Simulation summary

aminated monoclinic HfO2(001), with 3.8 bridging NH2 and 3.8 bridging OH per nm², reaction O-H* + MoO2Cl2 → O-MoO2Cl* + HCl, 1.06 nm² cell
functional: HSE06-D3(BJ)//r2SCAN+rVV10
remark: not checked against measurements; the slab has a lower form
reaction energy (from the separated reactants to the separated products): -0.88 eV

clean (110) facet of W, reaction AlMe3 → C3H8Al* + H* (by C-H scission; AlMe3 = trimethylaluminium) at a full inhibitor layer of butanethiol (bound by BuSH → C4H9S* + ½ H2; 6.1 per nm²), less one molecule per cell,, 1.48 nm² cell
functional: rev-vdW-DF2//r2SCAN+rVV10
remark: not checked against measurements; other bonds change too; the inhibitors move aside, over an unknown barrier; the reference layer relaxed to a lower form
reaction energy (from the separated reactants to the adsorbed products): -1.21 eV

model native oxide of Mo: a-MoO3, 4.1 OH nm⁻², reaction [C4H9O3P]H* + Ru(EtCp)2 → [C4H9O3P]Ru(EtCp)* + EtCpH (Ru(EtCp)2 = bis(ethylcyclopentadienyl)ruthenium) at a full inhibitor layer of butylphosphonic acid (bound by BuPO3H2 + OH* → PC4H10O3* + H2O; 3.4 per nm²), 1.46 nm² cell
functional: optB88-vdW//r2SCAN+rVV10
remark: not checked against measurements; a structure isn't fully relaxed; may be too low, as electrons probably enter the slab's coarsely sampled conduction band; one patch of a glass that a learned potential made
reaction energy (from the separated reactants to the adsorbed products): 0.22 eV

clean (0001) facet of Ru, reaction [C6H6N]* + HfCp2Me2 → Me* + [C6H6N]Hf(C5H5)2Me* (HfCp2Me2 = bis(cyclopentadienyl)dimethylhafnium) at a full inhibitor layer of aniline (bound by aniline → C6H6N* + ½ H2; 1.9 per nm²), 1.57 nm² cell
functional: optB88-vdW//r2SCAN+rVV10
remark: not checked against measurements
reaction energy (from the separated reactants to the adsorbed products): -1.43 eV

clean (111) facet of Pt, reaction HfCl4 → HfCl3* + Cl* at a full inhibitor layer of pyridine (bound by pyridine → C5H4N* + ½ H2; 4.2 per nm²), less one molecule per cell,, 1.67 nm² cell
functional: r2SCAN+rVV10
remark: not checked against measurements; the inhibitors move aside, over an unknown barrier
reaction energy (from the separated reactants to the adsorbed products): -1.57 eV

model of the native oxide film on cobalt, wurtzite CoO(0001) with bridging OH at a surface density of 5.7 nm⁻², reaction O-H* + HfCp2Me2 → O-Hf(C5H5)2Me* + CH4 (HfCp2Me2 = bis(cyclopentadienyl)dimethylhafnium), 1.40 nm² cell
functional: rev-vdW-DF2//r2SCAN+rVV10
remark: not checked against measurements; this method nearly closes the oxide's gap
reaction energy (from the separated reactants to the adsorbed products): -2.00 eV
reaction energy (from the separated reactants to the separated products): -1.83 eV
reaction energy (from the separated reactants to the separated products, with the surface annealed): -2.18 eV
desorption energy of the gaseous product: 0.17 eV

bare cubic-phase TaN(100) with a distortion, reaction C4H12NSi* → CH3* + C3H9NSi* at a full inhibitor layer of bis(dimethylamino)dimethylsilane (bound by SiMe2(NMe2)2 → SiC4H12N* + C2H6N*; 1.3 per nm²), 1.54 nm² cell
functional: r2SCAN+rVV10
remark: this method missed its lab check on layers' densities and losses; a structure isn't fully relaxed; its electronic state is in doubt; the ideal slab's distortion is peculiar to this cell; the products may lie far above their lowest places
reaction energy (to the adsorbed products): 0.35 eV

H-passivated Ge(100)-2×1 with each dimer atom bonded to one H, reaction MoF6 → MoF5* + F*, 1.28 nm² cell
functional: optB88-vdW//r2SCAN+rVV10
remark: not checked against measurements
reaction energy (from the separated reactants to the adsorbed products): 0.78 eV

pristine (100) surface of TiN, reaction [C6H6N]* + WOCl4 → Cl* + [C6H6N]WOCl3 at a full inhibitor layer of aniline (bound by aniline → C6H6N* + ½ H2; 4.5 per nm²), 1.78 nm² cell
functional: r2SCAN+rVV10
remark: not checked against measurements; in the adsorbed product the ligand only bridges to the surface; other bonds change too
reaction energy (from the separated reactants to the adsorbed products): -0.63 eV

a-WO3 with 4.1 OH/nm² (W native oxide model), reaction [C4H9O3P]H* + HfCl4 → [C4H9O3P]HfCl3* + HCl at a full inhibitor layer of butylphosphonic acid (bound by BuPO3H2 + OH* → PC4H10O3* + H2O; 1.4 per nm²), 1.46 nm² cell
functional: r2SCAN+rVV10
remark: not checked against measurements; one patch of a glass that a learned potential made
reaction energy (from the separated reactants to the separated products): -0.79 eV

amorphous Al2O3 with a surface F density of 7.2 nm⁻², reaction Hf(OtBu)4 → Hf(OtBu)3* + OtBu* (Hf(OtBu)4 = tetrakis(tert-butoxo)hafnium), 2.22 nm² cell
functional: rev-vdW-DF2//r2SCAN+rVV10
remark: not checked against measurements; one patch of a glass that a learned potential made; the slab has a lower form
reaction energy (from the separated reactants to the adsorbed products): -3.42 eV

clean (111) facet of Cu, reaction HfCp(OMe)3 → Hf(C5H5)(OMe)2* + OMe* (HfCp(OMe)3 = (cyclopentadienyl)trimethoxohafnium) at a full inhibitor layer of butanethiol (bound by BuSH → C4H9S* + ½ H2; 6.1 per nm²), less one molecule per cell,, 1.48 nm² cell
functional: rev-vdW-DF2//r2SCAN+rVV10
remark: not checked against measurements; a product has no bond to the surface, and might desorb; includes a rearrangement of the surface; the inhibitors move aside, over an unknown barrier
reaction energy (from the separated reactants to the adsorbed products): 1.27 eV

amorphous Si3N4 with 4.3 NH2 and 4.3 NH per nm², reaction N-H* + MoCp2H2 → N-MoH(C5H5)2* + H2 (MoCp2H2 = bis(cyclopentadienyl)dihydridomolybdenum) at a full inhibitor layer of acetic acid (bound by AcOH + NH2* → C2H3O2* + NH3; 4.3 per nm²), 1.16 nm² cell
functional: HSE06-D3(BJ)//r2SCAN+rVV10
remark: not checked against measurements; its edge-sharing tetrahedra may be unusually reactive; one patch of a glass that a learned potential made; the slab has a lower form
reaction energy (from the separated reactants to the adsorbed products): 1.15 eV

clean (110) facet of Mo, reaction [C5H4N]* + MoO2Cl2 → Cl* + [C5H4N]MoO2Cl* at a full inhibitor layer of pyridine (bound by pyridine → C5H4N* + ½ H2; 4.6 per nm²), 1.54 nm² cell
functional: r2SCAN+rVV10
remark: not checked against measurements
reaction energy (from the separated reactants to the adsorbed products): -0.54 eV

disordered RuO2 on Ru(0001) with an OH density of 3.8 nm⁻² (ruthenium native-oxide model), reaction C4H9S* + H2 → BuSH + H* at a full inhibitor layer of butanethiol (bound by BuSH + OH* → C4H9S* + H2O; 3.8 per nm²), 1.57 nm² cell
functional: r2SCAN+rVV10
remark: this method missed its lab check on layers' densities and losses; one patch of a glass that a learned potential made; other bonds change too
reaction energy (from the separated reactants to the separated products): 1.58 eV

amorphous SiO2 with 4.1 OH/nm², reaction Mo(MeCp)(CO)2(NO) → Mo(MeCp)(CO)(NO)* + CO (Mo(MeCp)(CO)2(NO) = dicarbonyl(methylcyclopentadienyl)(nitrosyl)molybdenum) at a full inhibitor layer of (dimethylamino)trimethylsilane (bound by SiMe3(NMe2) + H* → SiC3H9* + C2H7N; 2.8 per nm²), less one molecule per cell,, 1.45 nm² cell
functional: HSE06-D3(BJ)//r2SCAN+rVV10
remark: not checked against measurements; one patch of a glass that a learned potential made; the slab has a lower form
reaction energy (from the separated reactants to the adsorbed products): 0.88 eV
reaction energy (from the separated reactants to the separated products): 1.07 eV

bare C54 TiSi2(001) surface, reaction C4H12NSi* → CH3* + C3H9NSi* at a full inhibitor layer of bis(dimethylamino)dimethylsilane (bound by SiMe2(NMe2)2 → SiC4H12N* + C2H6N*; 1.3 per nm²), 1.57 nm² cell
functional: RPBE//r2SCAN+rVV10
remark: r2SCAN+rVV10 missed its lab check on layers' densities and losses; the products may lie far above their lowest places; the slab has a lower form
reaction energy (to the adsorbed products): 0.75 eV

hydrogen-terminated 4H-SiC(0001) surface with one H bonded to each topmost Si, reaction Si-H* + Hf(MeCp)2Me(OMe) → Si-Me* + HfH(MeCp)2(OMe) (Hf(MeCp)2Me(OMe) = methoxo(methyl)bis(methylcyclopentadienyl)hafnium), 0.98 nm² cell
functional: rev-vdW-DF2//r2SCAN+rVV10
remark: not checked against measurements; on the hexagonally stacked one of this polytype's two terraces
reaction energy (from the separated reactants to the adsorbed products): -0.95 eV
reaction energy (from the separated reactants to the separated products): -0.27 eV
desorption energy of the gaseous product: 0.67 eV

pristine (110) surface of NiAl, reaction Hf(NEtMe)4 → C12H31HfN4* + H* (by C-H scission; Hf(NEtMe)4 = tetrakis(ethylmethylamido)hafnium), 0.92 nm² cell
functional: optB88-vdW//r2SCAN+rVV10
remark: not checked against measurements
reaction energy (from the separated reactants to the adsorbed products): -1.66 eV

Si(100)-(2×1), with one H on each dimer atom, carrying the product of Mo(C6H6)2 → Mo(C6H6)* + C6H6, reaction Mo(C6H6)* + H2 → Mo(H2)* + C6H6 (with further changes of bonds, with the co-reactant's H-H bond parted), 1.18 nm² cell
functional: optB88-vdW//r2SCAN+rVV10
remark: not checked against measurements; other bonds change too; the precursor's own reaction is doubtful; the reference surface isn't in its lowest form; the reference surface relaxed to a lower form
reaction energy (from the separated reactants to the separated products): 1.60 eV

clean NiSi(010) facet (space group No. 62 in the Pnma setting, shortest lattice vector b), reaction [C4H9S]* + MoCl5 → Cl* + [C4H9S]MoCl4 at a full inhibitor layer of butanethiol (bound by BuSH → C4H9S* + H*; 4.4 per nm²), 1.13 nm² cell
functional: rev-vdW-DF2//r2SCAN+rVV10
remark: not checked against measurements; other bonds change too; the slab has a lower form
reaction energy (from the separated reactants to the adsorbed products): -1.02 eV
reaction energy (from the separated reactants to the separated products): 0.21 eV